According to HSE06, TiW4Si10 (I4/mmm) has an electronic DOS in a window of about ±0.4 eV centered on the Fermi energy of 0.148 states/eV per atom. At the LDA level, Sb replacing Si (SbSi) in silicon(IV) sulfide (P2_1/c) (sublattice concentration 1/12) (remark: doubtful: it includes the strain energy of another functional's geometry) shows a substitution energy of 2.8 eV. According to r²SCAN, Ca4MgAg (P4/mmm) has a cell length a of 3.792 Å and a unit cell dimension c of 13.76 Å. At the MACE-MPA-0+D3(BJ) (machine-learned potential) level, the (100) surface of Ba3Sn2 (P43212) (13.1 Å film) shows a specific surface energy of 0.6 J/m^2. At the DD-r²SCANH level, NaHgSe (C2/m) shows a calculated largest gap near E_F of 2.530 eV and a calculated HOMO-LUMO gap of 2.530 eV. At the r²SCAN level, BaSrMg2In6 (C222) shows an average distance from Ba to its 16 nearest neighbors of 3.809 Å. At the optPBE-vdW level, TiVN2 (P4/mmm) shows a bulk modulus B_0 of 289 GPa. At the r²SCAN+SOC level, the (0001) face of Ta2Nb5 (R-3m) (13.3 Å thick film) shows an electron work function of 3.9 eV. At the r²SCAN level, the neutral Cd self-interstitial (Cd_i) in Cd8SSeTe6 (R3m) (48-atom supercell) shows a largest displacement of a host atom of 0.222 Å. At the r²SCAN+D3(BJ)-ATM level, the (100) surface of RbICl (P-1) (13.7 Å film) shows a valence band maximum below the vacuum level of 5.5 eV. According to SCAN, Ga4Al4N7As (Cm) (remark: doubtful: it includes the strain energy of another functional's geometry) has a ΔE_f of -0.8 eV per atom. According to HISS, a neutral H interstitial in MoSi (P4/nmm) (32-atom cell) has an electronic DOS in a window of about ±0.4 eV centered on the Fermi energy of 0.264 states/eV per atom.